First-principles data

Task: estimate the r²SCAN result for Sr3GaAlGe2 (Imm2).
Answer: Fermi-level DOS projected onto Sr 4d orbitals (per eV per Sr atom) 0.34, Fermi-level DOS projected onto Ga 4s orbitals (per eV per Ga atom) 0.038, Fermi-level DOS projected onto Ga 4p orbitals (per eV per Ga atom) 0.20, Fermi-level DOS projected onto Al 3p orbitals (per eV per Al atom) 0.19, Fermi-level DOS projected onto Ge 4s orbitals (per eV per Ge atom) 0.002 and Fermi-level DOS projected onto Ge 4p orbitals (per eV per Ge atom) 0.14